DFT results

At the r2SCAN+rVV10 level, orthorhombic Ca3GeBr2 (space group #71) shows a distance between the nearest calcium and germanium atoms of 2.88 Å and a distance between the nearest calcium and bromine atoms of 2.99 Å.